Calculated properties

We ran r2SCAN+rVV10 on a neutral Ag vacancy in chalcopyrite AgAlS2 in I-42d (Ag-rich) and found that its defect formation energy is 1.30 eV.
We ran DFT-r2SCAN on a neutral Cd vacancy (V_Cd) in Mg2Cd15Al2Si6O32 in P-1, triclinic (Cd-rich conditions) and found that its defect formation energy is 3.23 eV.
We ran r2SCAN+U on a neutral O vacancy in Mn8Sb15O29(AsO4) in Pm (O-rich) and found that its defect formation energy is 1.32 eV.
When a neutral Zn vacancy (V_Zn) in Rb2CdZnH2Te2 in Pna2_1, orthorhombic (Zn-rich conditions) is calculated with r2SCAN+rVV10, the defect formation energy is 1.53 eV.
When a neutral Ga vacancy (V_Ga) in Cs4Li4Cu2Ga2Se5S3 in P2, monoclinic (Ga-rich conditions) is calculated with DFT-r2SCAN, the defect formation energy is 2.54 eV.
When a neutral Ga vacancy (V_Ga) in GaTh2N2 in P4/nmm, tetragonal (Ga-rich conditions) is calculated with DFT (LDA), the defect formation energy is 0.75 eV.
We ran DFT-r2SCAN on a neutral O vacancy (Vac_O) in VWO4 in Pbcn, orthorhombic (O-rich conditions) and found that its defect formation energy is 5.90 eV.
We ran r2SCAN+rVV10 on a neutral O vacancy (V_O) in BaY2O2 in I4/mmm, tetragonal (O-rich conditions) and found that its defect formation energy is 6.91 eV.
We ran r2SCAN+U on a neutral Ni vacancy in σ-Ni2P2O7 in P21/c (Ni-rich) and found that its defect formation energy is 6.07 eV.
We ran DFT-r2SCAN on a neutral O vacancy (V_O) in double perovskite Ba2CaTeO6 (O-rich conditions) and found that its defect formation energy is 3.97 eV.
We ran r2SCAN+U on a neutral O vacancy (V_O) in spinel Na2WO4 (O-rich conditions) and found that its defect formation energy is 5.23 eV.
When a neutral O vacancy (V_O) in Bi2O2(C4O4) in C2/m, monoclinic (O-rich conditions) is calculated with r2SCAN+rVV10, the defect formation energy is 3.89 eV.
We ran r2SCAN+rVV10 on a neutral Te vacancy in KSrCaYTe4 in P2/m (Te-rich) and found that its defect formation energy is 4.56 eV.
When a neutral Te vacancy (V_Te) in Na2BaHgTe2 in P-3m1, trigonal (Te-rich conditions) is calculated with r2SCAN+rVV10, the defect formation energy is 3.79 eV.
When a neutral Te vacancy (V_Te) in CsAcTe2 in R-3m, rhombohedral (Te-rich conditions) is calculated with r2SCAN+rVV10, the defect formation energy is 4.62 eV.
When a neutral Sc vacancy (V_Sc) in Sc8Pt24B in Pm-3m, cubic (Sc-rich conditions) is calculated with DFT-r2SCAN, the defect formation energy is 5.50 eV.